First-principles data

crystal & symmetry & theory & result \\
\hline
NbTlK₂O₄ & Fmm2, orthorhombic & r2SCAN meta-GGA & electron effective mass along c 1.6 m₀; me* along b 2.4 m₀; a-axis electron effective mass 4.1 m₀ \\
LaVF5 & C2/c & r2SCAN+U & electron effective mass along c 26 m₀ \\
MnRa₂As₂ & Ibam, orthorhombic & r2SCAN+rVV10 & electron effective mass along c 0.26 m₀; me* along b 0.78 m₀; a-axis electron effective mass 0.79 m₀ \\
SnGe₄Te₄Se & R3m, rhombohedral & r2SCAN+rVV10 & in-plane (ab) electron effective mass 0.31 m₀; electron effective mass along c 0.11 m₀ \\
CsAsP₂O₈ & P3̄, trigonal & r2SCAN meta-GGA & in-plane (ab) electron effective mass 1.4 m₀; electron effective mass along c 2.4 m₀ \\
InRbBr₆ & P1, triclinic & r2SCAN+rVV10 & electron effective mass at 26° from [101̄] 0.37 m₀; electron effective mass at 14° from [11̄0] 33 m₀ \\
MnCaLi₂Cl₈ & P1̄, triclinic & r2SCAN+U+rVV10 & electron effective mass at 5° from [011̄] 0.79 m₀; electron effective mass at 21° from the a axis 4.1 m₀; electron effective mass at 18° from [11̄1̄] 16 m₀ \\
HfBa₄As₄ & P4₂/nmc, tetragonal & r2SCAN+rVV10 & in-plane (ab) electron effective mass 0.55 m₀; electron effective mass along c 1.2 m₀ \\